First-principles data

1. monoclinic HfO2 [P21/c], interstitial Fe, net spin 4 μB at charge +2 and 3 μB at charge +1: HSE06 (remark: the host also self-traps holes; such energies were too low in their lab check) vertical photoluminescence energy for hole capture at charge +1 2.52 eV, vertical excitation energy from the VBM to the defect level, initial charge state +2 4.39 eV
2. monoclinic O2Zr, C interstitial, total magnetization (μB): 1 for q = -3, 0 for q = -4, metastable minimum for q = -3: HSE06 (remark: one charge is never the lowest (negative U); the same atoms are lower as another defect; the host also self-traps holes; such energies were too low in their lab check) vertical photoluminescence energy for hole capture at charge -4 2.16 eV, vertical excitation energy from the VBM to the defect level, initial charge state -3 4.79 eV
3. alpha-quartz O2Si, Mg dopant on a Si site next to an O-site vacancy, total magnetization (μB): 0 for q = 0, 1 for q = -1, metastable minimum for q = 0: HISS (remark: it has rearranged away from the named sites; such values missed their lab check) photon energy of vertical emission on electron capture at charge 0, if radiative 0.92 eV, vertical photoionisation energy for electron release from charge state -1 6.62 eV, vertical photoluminescence energy for hole capture at charge -1 2.36 eV, vertical excitation energy from the VBM to the defect level, initial charge state 0 8.06 eV
4. 4H-CSi, F dopant on a C site next to a C-site vacancy, C(k) and C(k) sites, total magnetization 1 μ_B (q = 0) and 0 μ_B (q = -1): r²SCAN (remark: such energies were too low in their lab check) photon energy of vertical emission on electron capture at charge 0, if radiative 0.21 eV, vertical photoionisation energy for electron release from charge state -1 1.39 eV, vertical photoluminescence energy for hole capture at charge -1 1.21 eV, vertical excitation energy from the VBM to the defect level, initial charge state 0 2.40 eV
5. beta-Ga2O3 [C2/m], Co on Ga's site, on the Ga site with 6 O neighbours at a mean 2.00 Å, net spin 1 μB at charge +1 and 0 μB at charge 0: DD-r2SCAN (remark: the spin is unsure; a lower electronic state was found; the host also self-traps holes; such values missed their lab check) vertical photoluminescence energy for hole capture at charge 0 0.71 eV, vertical excitation energy from the VBM to the defect level, initial charge state +1 2.13 eV